| Formula | Space group | Method | Result |
|---|---|---|---|
| Li5Si2 | R-3m | r2SCAN+rVV10 | D_calc 1.52 g/cc; energy relative to competing phases -7 meV/atom; cohesive energy 2.82 eV atom⁻¹; DOS at the Fermi level 0.14 per eV per atom |
| Sm3SbO7 | Amm2 | r2SCANh | D_calc 7.48 g/cc |
| (NO2)NO2Cl2F4 | P1 | PBE+D3 | D_calc 1.85 g/cc |
| MgSi2O5 | Ccc2 | DFT-r2SCAN | D_calc 2.31 g/cc; cohesive energy 6.16 eV atom⁻¹ |